formula & symmetry & system & method & remark & result \\
\hline
clean Si0.75Ge0.25(001)-2×1 & - & band of the rock of AsH2 bonded to Si (one mode per cell) at the reacting site after the step AsH3(g) → AsH2* + H* (at the two atoms of one dimer (bare Si and bare Si)), 2.4 nm² cell & rev-vdW-DF2 & the product may have lower forms & harmonic wavenumber 608 cm^-1 \\
α-AlF$_3$(01-12) carrying one AlF$_3$ adspecies & - & ligand transfer F* + SiI(CH3)3 → I* + SiF(CH3)3, which hands I to the added Al atom (originally bonded to 5 F), simulation cell with a 1.92 nm² cross-section parallel to the surface & r²SCAN+rVV10 & this method missed its lab check on barriers; a higher saddle may lie on the way; a lower path may exist; the barrier may be largely the molecule's release from another site & E$_a$ from the adsorbed state 1.78 eV; energy of the transition state relative to the isolated reactants 0.76 eV; reverse reaction barrier with the products still adsorbed 1.45 eV \\
4H-silicon carbide & - & S–Ga defect pair (S$_{C}$–Ga$_{Si}$), 4H polytype, charge +1, Cs symmetry, atom: the defect's S, with 3 Si and 1 Ga as neighbours & RPBE at r²SCAN's lattice & - & largest wavenumber from the one-atom partial Hessian (rest of the lattice frozen) 420 cm^-1 \\
reaction Ir(C2H4)2(acac)* → Ir(C2H4)2* + acac* on Ir(211) precovered with 2.2 Si per nm² & - & 1.82 nm² cell, acac: acetylacetonate & r²SCAN+rVV10//rev-vdW-DF2 & the same calculation in rev-vdW-DF2 missed its lab check on clean surfaces' barriers & apparent activation barrier, referenced to the gas-phase reactant -3.71 eV \\
fluorinated ZnO(10-10) surface of wurtzite, 11.9 F per nm² & - & Cl atom (bonded to 2 Zn of the surface) of reacted SiHCl3 (split into Cl2HSi (on O) and Cl (on Zn)), surface coverage 0.75 nm⁻² & r²SCAN on r²SCAN+rVV10 geometries & the surface is metastable, as it has a lower form; other products may be lower & ground-state Bader charge of Cl -0.58 e; Bader charge of Cl with the core hole (hole charge included) 0.10 e; number of electrons gained by the adsorbate on core-hole formation from Bader analysis, which overestimates the charge transfer 0.30 \\
gas-phase ion-pair formation e⁻ + Zr(OMe)4(NCMe) → Zr(OMe)4⁻ + MeCN⁺ + e⁻ & - & NCMe: acetonitrile & r²SCAN-D4//ωB97X-D3(BJ) & not checked against measurements & minimum energy thermochemically required for the reaction at 0 K 12.34 eV \\
methyl-terminated OSG (SiCOH) with Me/Si = 1.0 (Si$_{22}$C$_{22}$O$_{33}$H$_{66}$ cell) & - & reaction Si-CH3 + H2S → Si-SH + CH4 of one molecule with one Si-CH3 bond, activated complex formed at one 1.85 Å bond taken as typical, where the attacked silicon bonds to 3 O and 1 C and the departing carbon to 3 H and 1 Si, making angles of 110°, 111° and 112° with the bond & r²SCAN+rVV10 & the glass is a bond-switching model & net charge on the attacked Si by Bader partitioning 3.15 e; AIM charge on the departing carbon atom -0.48 e; partial charge (Bader) on the molecule's S -0.49 e; Bader charge on the transferred H atom 0.06 e \\
H/Ge(110) at a coverage of one H on every top-layer Ge atom & - & etch step (*Ge)(*GeH)2Ge• + Cl2(g) → (*Ge)(*GeH)2GeCl + Cl(g) (the dangling bond taking Cl from Cl2), computational cell spanning 1.36 nm² in the surface plane & r²SCAN+rVV10 & not checked against measurements; without the halogen atom's spin-orbit coupling & energy of adsorption before reaction (negative = favourable) -0.26 eV \\
(0001) surface of β-Si$_3$N$_4$ covered with NH$_2$ (6.0 nm⁻²) and NH (6.0 nm⁻²) & - & reaction Ta-N-H* + AlCl3 → Ta-N-AlCl2* + HCl (next cycle's ligand exchange; following N-H* + TaCl5 → N-TaCl4* + HCl and then N-TaCl4* + NH3 → N-TaCl3(NH2)* + HCl and then N-TaCl3(NH2)* + NH3 → N-TaCl2(NH2)2* + HCl and then N-TaCl2(NH2)2* + NH3 → N-TaCl(NH2)3* + HCl and then N-TaCl(NH2)3* + NH3 → N-Ta(NH2)4* + HCl; the grafted Ta is bonded to one NH of the surface), calculated in a cell of 1.50 square nanometers & transition-state theory on HSE06-D3(BJ)//r²SCAN+rVV10 & r2SCAN+rVV10 missed its lab check on barriers; a higher saddle may lie on the way; a lower path may exist; the products lie above the transition state & decimal log of the rate constant in s⁻¹ for passing the barrier from an intermediate at 100 °C -4.1; decimal log of the rate constant in s⁻¹ for passing the barrier from an intermediate at 200 °C -0.5; decimal log of the rate constant in s⁻¹ for passing the barrier from an intermediate at 300 °C 1.8; decimal log of the rate constant in s⁻¹ for passing the barrier from an intermediate at 400 °C 3.4 \\
reaction SiH3CH3* → CH3* + SiH3* on Si-terminated IrSi(011) (axes b < a < c) precovered with 7.6 Si per nm² & - & 1.57 nm² of surface per periodic cell & optB88-vdW//rev-vdW-DF2 & the same calculation in rev-vdW-DF2 missed its lab check on clean surfaces' barriers; the surface itself rearranges; it binds differently on the clean surface & transition-state energy relative to that on the clean surface, both referenced to the gas phase -0.05 eV \\
amorphous Ga-Zn oxide (Ga:Zn = 5:1) & - & Ga atom (bonded to 5 O; 3.66 Å from the defect) at an O vacancy holding two H (charge +2; as one H on metal and a hydroxyl; the missing O was bonded to 3 Ga; nearest metals Ga at 1.8 Å, Ga at 2.0 Å, Ga at 2.2 Å, Ga at 3.1 Å and Zn at 3.6 Å) & HSE06 on r²SCAN geometries & such values missed their lab check; a learned potential made the glass & NQCC C_Q for Ga-71 -19.3 MHz \\
surface obtained by adding 1.4 F atoms per nm² to the bare (100) face of TiN & - & recoil ejection of TiF from the surface, 0.71 nm² cell, 0 K, initial velocity along the outward normal given to the whole TiF unit, which is anchored by 5 Ti-N bonds and whose Ti sits 1.83 Å below the top atom & r²SCAN molecular dynamics & not checked against measurements & estimated outward kinetic energy of the ejected TiF after a recoil of 8.762 eV 0.05 eV; estimated outward kinetic energy of the ejected TiF after a recoil of 9.244 eV 0.47 eV; estimated outward kinetic energy of the ejected TiF after a recoil of 11.86 eV 3.13 eV \\
TS of Mo-O bond scission in MoO$_2$(OH)-OMoO$_2$OH (MoO$_3$ cluster model) via acid hydrolysis by H$_3$O⁺ in aqueous solution & - & 6 further explicit waters, etchant at 1 mol/L, hydrolysis; at this point: Mo-O breaks & ωB97M-V/SMD//B3LYP-D4 & - & Wiberg index of the scissile Mo–O bond to the leaving group 0.10; partial charge on the central Mo from IAO population analysis 1.90 e; IAO charge on the leaving O -0.62 e \\
beta-gallium oxide & No. 12 & H–C defect pair (H$_{i}$–C$_{O}$), at the O site with 3 Ga neighbors (average distance 1.91 Å), spin moment 1 μB in the +2 charge state and 0 μB in the +1 charge state, with the +1 charge state in a metastable structure & HISS & it has rearranged away from the named sites; one charge is never the lowest (negative U); the host also self-traps holes; such values missed their lab check & vertical emission energy for radiative hole capture at charge state +1 0.94 eV; vertical photoionization energy for hole emission from charge state +2 4.85 eV \\
V_O–H complex near the m-HfO$_2$(001)/a-SiO$_2$ interface & - & 0.8 Å from interface 2, on the monoclinic HfO$_2$ side & r2SCAN & one site in one model; the defect moves or rebonds away from this site; not checked against measurements & passivation reaction energy (negative if exothermic) exchanging atoms with H2 molecules (Fermi level at mid-gap of monoclinic HfO2) 0.01 eV \\
In$_2$O$_3$ in the amorphous state & - & O atom (neighbours In at 2.11 Å (which has 5 O), In at 2.19 Å (6 O), In at 2.31 Å (6 O), In at 2.34 Å (6 O), In at 2.62 Å (6 O); 2.44 Å from the defect) at an O vacancy (charge +2; the missing O was bonded to 3 In; nearest metals In at 2.2 Å, In at 2.3 Å, In at 2.4 Å, In at 3.1 Å and In at 3.2 Å) & r²SCAN ΔSCF & not checked against measurements; a learned potential made the glass; without the cell's charged background, about 0.2 eV higher per unit of positive charge & oxygen 1s core-level binding energy minus its mean value in the film without defects 0.39 eV \\